DFT results

Calculations on Ar_i in aluminum nitride AlN with HSE (remark: the carriers may be the host's own; a lower state may be missing; not converged with the cell's size; this method missed its lab check on levels) yield a luminescence band width at 300 K for capture of an electron by the defect with charge +1 of 0.77 eV. Calculations on F on Se's site in GeAsSe in Pnna with HSE (remark: a charge may not be stable; this method missed its lab check on levels) yield an emission FWHM at 300 K for hole capture in charge state 0 of 0.45 eV.